PET-OMat-S (machine-learned potential) run on Ni3AuIn2 (space group P6/mmm, No. 191) finished: c44 = 31.95 GPa, Poisson's ratio (Hill) = 0.350, polycrystalline longitudinal sound velocity = 4.026 km/s, shear sound speed (polycrystalline) = 1.933 km/s, elastic-constant Debye temperature T_D = 250.7 K
MS-B86bl run on HfZrSe3Te (space group Pm, No. 6) (remark: doubtful: it includes the strain energy of another functional's geometry) finished: E_form = -1.21 eV per atom
DFT-HSE06 run on Ti2TaC (space group P63/mmc, No. 194) finished: E_form = -0.51 eV per atom
DFT-PBEsol run on CaAuAl (space group Pnma, No. 62) finished: DOS within ~0.4 eV of E_F = 0.453 states/eV per atom